DFT results

formula, space group, theory, splitting between the spin-up and spin-down conduction band minima [eV], splitting between the lowest and next conduction bands at the conduction band minimum [eV], smallest energy separation to the next band among states near the valence band maximum [eV], smallest principal effective mass of holes [m₀], effective hole mass mh* along the direction of largest mass [m₀], energy separation between the VBM and the opposite-spin valence band edge [eV]
SrNb2Sb2O9, No. 139, "a calculation of effective masses (r2SCAN on HSE06's structure, without spin-orbit coupling)", 0.00, 0.04, 0.00, 2.97, 14.82, 0.00
In2Se5, C2/c, "a calculation of effective masses (r2SCAN on HSE06+D3's structure, without spin-orbit coupling)", 0.00, 0.11, 0.00, 1.15, 14.44, 0.00
GaAlP2, No. 115, "a calculation of effective masses (r2SCAN on HSE06's structure, without spin-orbit coupling)", 0.00, 0.15, 0.00, 0.50, 0.53, 0.00
Zr3SiO8, No. 121, "a calculation of effective masses (r2SCAN on HSE06's structure, without spin-orbit coupling)", 0.00, 0.14, 0.00, 2.38, 2.97, 0.00
MgHg2CdTe4, No. 121, "a calculation of effective masses (r2SCAN on HSE06's structure, without spin-orbit coupling)", 0.00, 2.11, 0.00, 0.61, 0.63, 0.00
Ga2S5, No. 15, "a calculation of effective masses (r2SCAN on HSE06+D3's structure, without spin-orbit coupling)", 0.00, 0.02, 0.00, 0.86, 28.25, 0.00
InPS4, I-4, "a calculation of effective masses (r2SCAN on HSE06's structure, without spin-orbit coupling)", 0.00, 0.67, 0.39, 0.87, 1.29, 0.00
LiTl(CN)4, No. 215, "a calculation of effective masses (r2SCAN on HSE06's structure, without spin-orbit coupling)", 0.00, 2.15, 0.00, 11.14, 11.14, 0.00